| formula | symmetry | functional | ΔHf [eV atom⁻¹] |
|---|---|---|---|
| LaScO3 | P-6m2, #187 | DFT-PBE | -3.14 |